DFT (r2SCAN) predicts that Cr36Al18C18O in #187 (no spin) has a formation energy of -0.11 eV per atom.

DFT (r2SCAN) gives the (001) surface of AgZn2InTe4 in I-42m a surface energy of 0.35 J/m².

DFT (r2SCAN) gives HfMo2O8 in P213 an ε∞ (r2SCAN) of 3.48.

DFT (r2SCAN) predicts that RuIn2 in #123 has a ρ_calc of 8.69 g/cm³, an E_hull (compound itself excluded from the hull) of 48 meV per atom, a cohesive energy per atom of 3.87 eV per atom and a density of states at the Fermi energy of 0.42 per eV per atom.

hybrid DFT (HSE06) predicts that ilmenite-type manganese metagermanate has a magnetic moment per atom of 0.00 Bohr magnetons per atom.

DFT (r2SCAN) gives Zr7NbO16 in #1 a ρ_calc of 6.05 g/cm³, an E_hull (compound itself excluded from the hull) of 38 meV per atom and a cohesive energy per atom of 7.41 eV per atom.

DFT (r2SCAN) predicts that a (010) slab of Mn5Fe2 in #15 has a work function of 4.27 eV.

r²SCAN+rVV10 predicts that YIrSi in #62 has a magnetic moment per atom of 0.00 Bohr magnetons per atom.

r²SCAN+rVV10 predicts that strontium zincate in #62 has a Wulff shape elongation of 1.02, a Wulff shape flatness of 1.02, a largest {hkl} Wulff area fraction of 38 %, a weighted surface energy of the Wulff shape of 1.13 J/m², a formation energy of a 5 nm nanoparticle of -2.252 eV per atom and a sphericity of the Wulff shape of 0.914.

DFT (r2SCAN) predicts that Sc2Mg2Pd in #139 has a G of 36 GPa and a Young's modulus E of 90 GPa.

r²SCAN+D4 gives a neutral v(Te) center in GeSiTe3 in #162 (Te-rich) a formation energy E_f of 1.40 eV.

DFT (r2SCAN) predicts that SnSiO4 in Cmcm (remark: with most of the surface rearranged) has a weighted surface energy of the Wulff shape of 1.14 J/m², a largest {hkl} Wulff area fraction of 32 %, a Wulff shape flatness of 1.08, a Wulff shape elongation of 1.38, a sphericity of the Wulff shape of 0.924 and a formation energy of a 5 nm nanoparticle of -2.219 eV per atom.